DFT results

compound  symmetry  case  method  remark  result
Hf-substituted perovskite SrTiO3 (6 Hf on Ti sites per 8 formula units)  -  one quasi-random cell, stress-free, space group P21, pseudocubic axes a ≤ b ≤ c  PBEsol on r²SCAN+rVV10 geometries  not checked against measurements  average titanium Born charge along a 6.04 e; avg. Ti Born effective charge (BEC, bb component) 6.08 e; average Born effective charge of Ti along the c axis 5.70 e; average oxygen Born charge along a -2.84 e; avg. O Born effective charge (BEC, bb component) -2.84 e; average Born effective charge of O along the c axis -2.74 e
a-InGaZnO (In:Ga:Zn = 1:1:4)  -  O atom (bonded to 1 In and 3 Zn; to 1 In and 2 Zn without the defect; 3.30 Å from the defect) at interstitial H (charge +1; as a hydroxyl; nearest metals Zn at 2.3 Å, Ga at 2.4 Å, Ga at 2.7 Å, Zn at 2.8 Å and Zn at 3.2 Å)  HSE06 on r²SCAN geometries  such values missed their lab check; a learned potential made the glass; includes a lasting rearrangement of the glass  ¹⁷O C_Q 1.83 MHz
[TeO(HO2)3(OH)2]⁻ in aqueous solution  -  octahedral, singlet, ligand bound by 3 O, protonated at O ×3; ligand, in any protonation state: peroxide  ωB97M-V/SMD//B3LYP-D4 with 12 explicit outer waters  -  total IAO charge on the outer water molecules -0.07 e
baddeleyite-type hafnium oxide  -  Hf-site Pb  r²SCAN with HSE06 band edges  such peaks were too low in GaN  PL band maximum ħω_max for radiative capture of a VBM hole in charge state -2 2.17 eV
low-density non-crystalline InGaZnO4 (mass density 5.24 g/cm³)  -  Ga atom (bonded to 4 O; 3.88 Å from the defect) at an O vacancy (charge 0; the missing O was bonded to 1 In and 2 Zn; nearest metals In at 1.7 Å, Zn at 1.7 Å, Zn at 2.9 Å, Ga at 3.1 Å and Ga at 3.3 Å)  HSE06 on r²SCAN geometries  such values missed their lab check; a learned potential made the glass  ⁷¹Ga quadrupole coupling constant (C_Q) 28.7 MHz
Mo(CO)6-adsorbed hydroxylated anatase TiO2 (001) surface, 4.7 terminal OH groups/nm²  -  coverage 0.78 per nm², intact  RPA+rSE@PBEsol//r²SCAN+rVV10  not checked against measurements; the real surface's reconstruction is left out  binding energy to the surface (negative if bound) -0.60 eV
MgO  Fm-3m  vacancy of Mg next to interstitial H, charge -1, C4v symmetry, local vibrational mode: the 2nd highest of 2, a bend or wag of H across its bond to O, 2-fold degenerate  RPBE at r²SCAN's lattice  -  ν_harm 817 cm^-1
rubidium copper sulfide (Rb3Cu8S6)  C2/m  r2SCAN structure, axes b < c < a  r²SCAN + Boltzmann transport with a constant mean free path  this method missed its lab check; the bands' parts of the mean Hall coefficient nearly cancel, so unequal scattering could change even its sign; so anisotropic that a polycrystal's value can lie far from the mean  direction-averaged ordinary low-field Hall coefficient RH at 295 K (negative for electrons) -2.20 ×10⁻¹⁰ m³/C
single bromine atom on a perfect, unsupported monolayer of hexagonal BN  -  at the transition state for passing through  r²SCAN+rVV10  bonds of the sheet break open; within the noise  harmonic wavenumber of the guest with the sheet held still (3rd highest mode, negative if imaginary) -34 cm-1
a-InGaZnO (In:Ga:Zn = 3:2:1)  -  In atom (bonded to 5 O; 3.13 Å from the defect) at interstitial H (charge +1; as a hydroxyl; nearest metals In at 2.6 Å, Ga at 2.6 Å, In at 2.8 Å, In at 3.1 Å and In at 3.1 Å)  LAK on r²SCAN geometries  such values missed their lab check, which had only other elements; a learned potential made the glass; includes a lasting rearrangement of the glass  quadrupole coupling constant C_Q of ¹¹⁵In -205 MHz
an O vacancy near the interface of SiO2 on the polar faces of GaN  -  5.9 Å into the amorphous SiO2 from interface 2, the N face, (000-1), of GaN against SiO2, at a site bonded to 2 Si  HSE  one site in one model  spin-only total magnetic moment of the supercell, charge state +2 0.00 Bohr magnetons; shortest Si···Si separation across the vacancy, charge state +2 5.32 angstrom
α-quartz SiO2  P3221  N on O's site, charge -1, atom: O with 2 Si at 1.59 to 1.66 Å, 2.8 Å from the defect  r²SCAN ΔSCF  such values missed their lab check  O 1s core-level shift relative to the perfect crystal -1.51 eV; initial-state contribution to the O 1s core-level shift relative to the perfect crystal -1.40 eV; final-state contribution to the O 1s core-level shift relative to the perfect crystal -0.11 eV
metathesis reaction TiCl4 + SiH2Cl2 → TiHCl3 + SiHCl3 in the gas phase  -  -  transition-state theory with Eckart tunneling on PW6B95-D3(BJ)//ωB97X-D3(BJ)  not checked against measurements; part of the path wasn't followed, so the barrier may be higher  log10 k at 100 °C (high-pressure limit, k in cm³ molecule⁻¹ s⁻¹) -29.2; log10 k at 200 °C (high-pressure limit, k in cm³ molecule⁻¹ s⁻¹) -26.1; log10 k at 300 °C (high-pressure limit, k in cm³ molecule⁻¹ s⁻¹) -24.1; log10 k at 400 °C (high-pressure limit, k in cm³ molecule⁻¹ s⁻¹) -22.7
gaseous CH2BrI  -  name: bromoiodomethane  ωB97M-V//ωB97X-D3(BJ)  -  I 5p character of the orbital vacated on vertical ionization 85 %; Br 4p character of the orbital vacated on vertical ionization 14 %; RMS radius of the orbital vacated by vertical ionization 1.9 angstrom
α-PbO2-type SnO2  -  stress-free, space group Pbcn  HSE06 on r²SCAN+rVV10 geometries  not checked against measurements; the α-PbO2-type cell's phonons weren't tested  theoretical energy band gap 3.20 eV
fcc gold  -  vacancy, in the lowest form on its migration path  GGA-PBEsol  this method missed its lab check  principal value of the isotropic elastic dipole tensor, P (positive = expansive) -7.2 eV
Pt(111): H2* → 2 H*  -  -  rev-vdW-DF2  this method missed its lab check; the path may rise further; probably too high; it probably has a faster way to split; only an estimate, as no saddle converged  forward barrier Ea,fwd, referenced to the adsorbed reactant 0.04 eV; ETS − E(gas-phase reactant) -0.02 eV
BaPtCd2 intermetallic  Cmcm  r2SCAN structure, axes a < c < b  LAK  -  (ρ₀λ)_a, constant mean free path 14.8 ×10⁻¹⁶ Ω m²; ρ₀λ product along b (constant mean free path approximation) 29.9 ×10⁻¹⁶ Ω m²; ρλ along the c axis at constant λ 19.3 ×10⁻¹⁶ Ω m²; ρ0λ from the directionally averaged conductivity in the constant-mean-free-path approximation 19.7 ×10⁻¹⁶ Ω m²
the gas-phase dissociative electron attachment e⁻ + ZnCpMe → ZnMe + Cp⁻  -  -  B2GP-PLYP-D3(BJ)//ωB97X-D3(BJ)  not checked against measurements  0 K thermochemical threshold energy 1.26 eV
unsupported 3-cation-layer (111) slab cleaved from ferroelectric o-Hf0.5Zr0.5O2 (Pca21)  -  polar axis c, Hf and Zr in alternate planes, with 4 × (O replaced by 2 F) on each face per 45 Å² cell  r²SCAN+rVV10  not checked against measurements; it may have no barrier to the lower form; only metastable; the k-mesh can miss a band edge  ionization potential of the positively poled surface 9.48 eV; VBM depth below the vacuum level of the negative polar face 9.31 eV; EA of the positively polarized surface 4.63 eV; electron affinity χ of the negatively poled surface 4.46 eV; theoretical energy band gap (counting any surface states) 4.85 eV
Ar–Fe pair (neutral atoms, isolated)  -  lowest electronic state found, relative to the separate atoms  scalar-relativistic r²SCAN  not checked against measurements  pair interaction energy at an interatomic distance of 3 Å 0.048 eV
ferroelectric lithium tantalate  R3c  interstitial Ar  r²SCAN  the spin is unsure; a lower state may be missing; the guest may have taken a host atom's site  unpaired-spin count for q = +4 0.0; unpaired-spin count for q = +3 1; unpaired-spin count for q = +2 0.0; unpaired-spin count for q = 0 0.0; m_loc(Ar), q = +3, PAW-sphere projection 0.00 Bohr magnetons
gas-phase dissociation Ge(NHMe)4⁺ → Ge(NHMe)3 + NHMe⁺ (rearranged)  -  -  ωB97M-V//ωB97X-D3(BJ)  not checked against measurements  energy of dissociation at 0 K 1.66 eV
CaSi (calcium monosilicide)  Cmcm  substitutional Cl (Cl_Ca) in the off-centre configuration  RPBE + defect scattering theory  not checked against measurements  orientationally averaged specific residual resistivity (dilute limit) 57.1 μΩ cm per at.%